DFT results

Q: What does r2SCAN+U give for Zn₄Cr₃V(P₂O₇)₄ [P1] (remark: the magnetic order is undecided)?
A: The net spin moment is 0.16 μ_B/atom.

Q: What does DFT-PBEsol give for LaRh2Ga2 [P4/nmm]?
A: The net spin moment is 0.00 μ_B/atom.

Task: estimate the DFT (r2SCAN) result for Ba8LaRh7F40 [P-1].
Answer: net spin moment 0.00 μ_B/atom

Q: What does r2SCAN+rVV10 give for tetradymite (Bi₁₄Te₁₃S₈)?
A: The net spin moment is 0.00 μ_B/atom.

Q: What does DFT (r2SCAN) give for NaTbO₂ [R3̄m] (remark: 4f moments left out)?
A: The net spin moment is 0.00 μ_B/atom.

Q: What does r2SCAN+D4 give for Nb₂PtTe₇ [C2/m]?
A: The net spin moment is 0.00 μ_B/atom.

Task: estimate the DFT (r2SCAN) result for Al2SbP [I-42d].
Answer: net spin moment 0.00 μ_B/atom

Task: estimate the DFT (r2SCAN) result for Sr₂Ag₅In₃ [Ibam].
Answer: net spin moment 0.00 μ_B/atom

Task: estimate the DFT (r2SCAN) result for Zr₂Ge [P6̄2m].
Answer: net spin moment 0.00 μ_B/atom

Q: What does r2SCAN+rVV10 give for Ba2ZnUO6 [Fm-3m]?
A: The net spin moment is 0.00 μ_B/atom.

Q: What does DFT (r2SCAN) give for D88 Ti₅Si₃?
A: The net spin moment is 0.00 μ_B/atom.

Q: What does DFT (r2SCAN) give for MnSn₃ [P1̄] (remark: the magnetic order is undecided)?
A: The net spin moment is 0.00 μ_B/atom.

Q: What does DFT (r2SCAN) give for CoSn4 [Ccce] (remark: the magnetic order is undecided)?
A: The net spin moment is 0.00 μ_B/atom.

Task: estimate the HSEsol result for BaCoSiO4 [P63] (remark: the magnetic order is undecided).
Answer: net spin moment 0.00 μ_B/atom

Task: estimate the DFT (r2SCAN) result for MgCu₆Al₆ [Immm].
Answer: net spin moment 0.00 μ_B/atom

Task: estimate the rev-vdW-DF2 result for SrGa₈Ge₃Br₃₂ [C2/m].
Answer: net spin moment 0.00 μ_B/atom